Computed values

## Br6MgTi [R-3, no. 148]
LDA results
mean electron effective mass: 1.91 m_e